First-principles data

- tetragonal NaTaO3(110) slab: r2SCAN ΔE_ads(CO) at a metal/metalloid cation site -0.42 eV
- inverse spinel NiFe2O4 (Imma), (110) surface: r2SCAN+U ΔE_ads(CO) at a metal/metalloid cation site -0.58 eV
- Mn3WO6(01-12) slab (#148), on: cation: r2SCAN+U ΔE_ads(CO) at a metal/metalloid cation site -0.56 eV
- In3VO6(11-20) slab (#148): r2SCAN+U ΔE_ads(CO) at a metal/metalloid cation site -0.38 eV
- Tl2Sr3O6(010) slab (#55): r2SCAN ΔE_ads(CO) at a metal/metalloid cation site -0.34 eV
- V2O3 (Ibca), (111) surface, on: cation: r2SCAN+U ΔE_ads(CO) at a metal/metalloid cation site -0.73 eV
- KNaGa2O4(101) slab (#82): r2SCAN ΔE_ads(CO) at a metal/metalloid cation site -0.50 eV
- Sr2SnO4(001) slab (#138): r2SCAN ΔE_ads(CO) at a metal/metalloid cation site -0.29 eV
- Sr2Mn2O5(130) slab (#55): r2SCAN+U ΔE_ads(CO) at a metal/metalloid cation site -0.28 eV
- SrBiFeTiO6(11-20) slab (#146): r2SCAN ΔE_ads(CO) at a metal/metalloid cation site -0.29 eV
- perovskite CaTiO3(001) slab (#62): r2SCAN ΔE_ads(CO) at a metal/metalloid cation site -0.33 eV
- orthorhombic perovskite SrHfO3(001) slab (#62), on: cation: r2SCAN ΔE_ads(CO) at a metal/metalloid cation site -0.49 eV